Calculated properties

Q: What does vdW-DF-cx give for CsCl-type ruthenium aluminide (-3% strain applied along the [111] axis)?
A: The (ρλ)_ab is 5.578 10⁻¹⁶ Ω m², the ρ_0 × λ (∥ c) is 5.457 10⁻¹⁶ Ω m², the energy relative to the unstrained structure is 14.16 meV atom⁻¹ and the uniaxial stress (+ tensile, − compressive) is -11.85 GPa.

Task: estimate the EAM (force field) result for Pt2Cu5Ni (#139) (remark: without LO-TO splitting).
Answer: highest-frequency Γ mode without LO–TO splitting 283 cm-1